First-principles data

TbFeGe₂ (P2₁/m, monoclinic) was studied in r²SCAN (remark: 4f moments left out), where its site magnetic moment (max.) equals 1.78 Bohr magnetons, its μ_0M_s equals 0.00 T, its spin polarization ratio at the Fermi energy (absolute value) equals 0.00 % and its E(lowest non-FM order) − E(FM) equals -70 meV per magnetic atom. Nb₅CuSn₃ (P6₃/mcm, hexagonal) was studied in r²SCAN, where its electronic DOS at the Fermi energy normalised by its fuller-side mean equals 0.596 and its average electronic DOS on the fuller side of EF equals 0.84 per eV per atom. MgP4 (P21/c) was studied in r²SCAN, where its total magnetic moment per atom equals 0.00 μB per atom. Within r²SCAN, Co₃GeSe₅ (P2/m, monoclinic) is found to have a volume of 16.7 Å³ per atom. Within HSE06, MgV2O5 (Cmcm) is found to have a site magnetic moment (max.) of 0.69 Bohr magnetons, a μ_0M_s of 0.00 T and an E(lowest non-FM order) − E(FM) of -7 meV per magnetic atom. The (20-1) surface of Pt6Si5 (P21/m) was studied in r²SCAN, where its surface formation energy equals 1.67 J/m^2. The (331) face of half-Heusler CaAuBi was studied in r²SCAN, where its surface formation energy equals 0.77 J/m^2. Within a photovoltaic cell's simulation (drift-diffusion, with HSE06's gap and AMSET on r²SCAN's bands), orthorhombic antimony selenide (Pnma, orthorhombic) is found to have a PCE under a 405 nm laser of 23.0 %, a FF (laser, λ = 405 nm) of 81 %, a Jsc/Pin (405 nm laser) of 327 mA/W and an open-circuit photovoltage under laser excitation at 405 nm of 0.87 V. Within r²SCAN, KLiBeH4 (Pnma) is found to have a volume of 13.1 Å³ per atom. Within HSE06, Y₃VO₆ (R3̄, rhombohedral) (remark: the magnetic order is undecided) is found to have a site magnetic moment (max.) of 1.59 Bohr magnetons, a μ_0M_s of 0.17 T and an E(lowest non-FM order) − E(FM) of 0.0 meV per magnetic atom. Within r²SCAN, La₃RuSi₃ (C2/m, monoclinic) is found to have a calculated electronic band gap of 0.00 eV. Within r²SCAN, PbSb2O6-type calcium metaantimonate (P3̄1m, trigonal) is found to have a calculated density of 5.23 g/cm3, an E_hull (compound itself excluded from the hull) of -78 meV/atom and an E_coh per atom of 4.76 eV atom⁻¹. Within r²SCAN, Y₂Co₇B₃ (P6/mmm, hexagonal) is found to have a volume of 11.5 Å³ per atom. Within diffusion Monte Carlo on cohesion (with LDA's fixed nodes, against r²SCAN+rVV10), Al₂SiSe (I4̄2d, tetragonal) is found to have a ΔE_coh (DMC − DFT) of -0.15 eV atom⁻¹. HfZrSeS₅ (Pm, monoclinic) was studied in r²SCAN, where its shear modulus μ equals 18 GPa and its Young's modulus (Y) equals 46 GPa. Li₄Al₃Cr₃Sb₂O₁₆ (Cm, monoclinic) was studied in PBEsol+DMFT at 600 K, paramagnetic, where its largest equal-time local moment ⟨m_z²⟩^(1/2) from dynamical mean-field theory (DMFT) equals 3.08 Bohr magnetons, its largest PM-state long-lived site magnetic moment along one axis calculated with DMFT equals 2.94 Bohr magnetons and its PM-phase electronic gap within DMFT equals 2.93 eV.